Computed values

InGaZnO4 (P2/m), interstitial H, Ga and Zn ordered in rows, charge +1, atom: O with 1 H at 0.97 Å, 1 Ga at 1.94 Å and 2 Zn at 2.08 to 2.09 Å, 1.0 Å from the defect | DFT (r2SCAN) | ground-state q<sub>Bader</sub>(O): -1.31 e | change in O Bader charge relative to the perfect crystal: -0.01 e
reaction MoH2(EtCp)2* → MoH2(cyclo[C(CHCH3)CHCHCHCH])(EtCp)* + H* on Mo(110) | RPBE//rev-vdW-DF2 (remark: this method puts whole depositions too far uphill) | surface reaction energy ΔE, each adsorbate in its own cell: -0.26 eV
gas-phase dissociative ionization e⁻ + B(OMe)3 → B(OMe)2 + OCH3⁺ (rearranged) + 2 e⁻ | PBE0-D3(BJ)//ωB97X-D3(BJ) (remark: not checked against measurements) | thermochemical onset at 0 K: 12.85 eV
Ga dangling bond (backed by three N) with added H near the interface of SiO2 on the polar faces of GaN, 0.7 Å inside GaN from interface 1, SiO<sub>2</sub>/GaN on the (0001) Ga face | DFT (r2SCAN) (remark: one site in one model; a lower structure may be missing; not checked against measurements) | binding energy E<sub>b</sub> referenced to an isolated H atom, positive for a bound state, with the defect charge unchanged at 0: 3.38 eV | hydrogen binding energy referenced to the free atom (Fermi energy at the GaN valence-band maximum, positive if favourable): 1.07 eV | binding energy with respect to free atomic hydrogen for a mid-gap Fermi level in GaN (positive means favourable): 2.25 eV | BE w.r.t. free H atom (positive = bound, E<sub>F</sub> at GaN CB edge): 3.38 eV
amorphous Al2O3 on amorphous InGaZnO4, In atom (bonded to 5 O at 2.04 to 2.23 Å; 6.5 Å into the amorphous InGaZnO4 from the interface) in a stack | PBEsol ΔSCF on HSE06 geometries (remark: atoms' shifts narrowly missed their lab check; one small model of the interface) | ΔBE(In 3d) vs. the amorphous InGaZnO<sub>4</sub> interior mean: 0.25 eV | initial-state contribution to the In 3d core-level shift relative to the mean line inside the amorphous InGaZnO<sub>4</sub>: 0.26 eV | In 3d binding-energy shift due to final-state effects (reference: average line inside the amorphous InGaZnO<sub>4</sub> film): -0.01 eV
anion dissociation (IrH(CO)<sub>4</sub>⁻ → Ir(CO)<sub>4</sub>⁻ + H, gas phase) | ωB97M-V//ωB97X-D3(BJ) (remark: not checked against measurements; far from the other functionals) | ΔE of dissociation at 0 K: 0.87 eV
e + CH<sub>3</sub>Br → H + CH<sub>2</sub>Br+ + 2e (dissociative ionization, gas phase) | B2GP-PLYP-D3(BJ)//ωB97X-D3(BJ) (remark: this method's mean absolute error is over its lab check's limit) | thermochemical onset at 0 K: 12.76 eV
isolated neutral Cu–Ir diatomic system, head-on approach along the lowest potential curve found, at the stated c.m. energy | scalar-relativistic MP2 (remark: not checked against measurements; lacks spin-orbit coupling, which matters here) | closest-approach distance at 1 eV: 1.804 Å | closest-approach distance at 3 eV: 1.711 Å | closest-approach distance at 10 eV: 1.535 Å | closest-approach distance at 30 eV: 1.331 Å | closest-approach distance at 100 eV: 1.090 Å
beta-Si3N4 (P63/m), Ge on Si's site, charge -2, Ge relaxed off the site, like an interstitial beside a vacancy | DFT (r2SCAN) | on-site force constant of Ge along the softest direction: 13.0 eV/Å² | on-site force constant of Ge along the intermediate principal axis: 13.3 eV/Å² | on-site spring constant k<sub>max</sub> of germanium in the direction of greatest stiffness: 23.3 eV/Å²
AlN(0001) with θ(NH<sub>2</sub>) = 0.75 and θ(NH<sub>3</sub>) = 0.25 per top-layer Al atom, reaction N-H* + MoO2(acac)2 → N-MoO2(acac)* + Hacac (MoO2(acac)2 = bis(acetylacetonato)dioxomolybdenum), 1.00 nm² supercell | HSE06-D3(BJ)//r2SCAN+rVV10 (remark: not checked against measurements; other bonds change too; the polar slab has an unscreened field) | ΔE, separated reactants → separated products: -0.27 eV
wurtzite-structure GaN containing 8.33 at.% strontium and 8.33 at.% titanium relative to total cations, cell relaxed to zero stress, single Ga<sub>40</sub>Sr<sub>4</sub>Ti<sub>4</sub>N<sub>48</sub> SQS, lowest-energy polarization inversion path found with no imposed uniformity, 48 f.u. | DFT (LDA) (remark: not checked against measurements; may be too low) | barrier height for polarization switching: 86.9 meV per formula unit
single Cd atom on unsupported single-vacancy (SV) graphene, one C removed and the 3 vacancy-edge atoms exchanged for N, where the adatom comes to rest | r2SCAN+rVV10 | Bader charge on the Cd atom: 0.64 e | μ_Cd (Hirshfeld): 0.81 μ_B | net spin magnetization: 1 μ_B | r<sub>min</sub>(Cd–N): 2.30 Å
polar orthorhombic (Pca21) HfO<sub>2</sub>, (001) film at +2% in-plane biaxial strain, single-domain switching via the tetragonal structure | r2SCAN+rVV10 (remark: not checked against measurements; the tetragonal structure is no minimum here, so the path may pass by others) | barrier height for polarization switching: 84.6 meV per formula unit | half of the polarisation reversal 2P_s along the c-axis: 46.4 μC/cm²
ZnO (zinc oxide) (P6<sub>3</sub>mc, #186), Al on Zn's site at the I1 stacking fault on (0001), q = +1 | DFT (r2SCAN) (remark: not checked against measurements) | dopant segregation energy at the site closest to the fault plane, taken from the side of the polar fault with the lower dopant energy, negative values meaning segregation is favored: 0.029 eV | dopant segregation energy at the most favorable site near the fault, taken from the side of the polar fault with the lower dopant energy, negative values meaning segregation is favored: 0.002 eV
gas-phase reaction HF + Si(CH3)(OSiH3)3 → CH4 + SiF(OSiH3)3, second reactant: a molecular model of a methyl; surface modeled: a low-k organosilicate | ωB97M-V//ωB97X-D3(BJ) (remark: not checked against measurements) | ΔH of reaction at 298 K: -143.6 kJ/mol | reaction free energy ΔG at 100 °C and 1 bar: -144.2 kJ/mol | reaction free energy ΔG at 200 °C and 1 bar: -143.8 kJ/mol | reaction free energy ΔG at 300 °C and 1 bar: -143.1 kJ/mol | reaction free energy ΔG at 400 °C and 1 bar: -142.2 kJ/mol
tetragonal (P42/nmc) Hf0.5Zr0.5O2 with Ba on 6.25% of the cation sites and compensating vacancies on 3.12% of the O sites, clamped to the polar phase's (001) plane at -2% biaxial strain, in its own lowest orientation, one quasi-random Hf15Zr15Ba2O62 cell | r2SCAN+rVV10 (remark: the tetragonal cell is distorted, and is tetragonal only on average) | ECN(Ba): 7.5 | d<sub>mean</sub>(Ba), bond length: 2.604 Å | ECN(Hf): 6.6 | d<sub>mean</sub>(Hf), bond length: 2.121 Å | ECN(Zr): 6.7 | d<sub>mean</sub>(Zr), bond length: 2.141 Å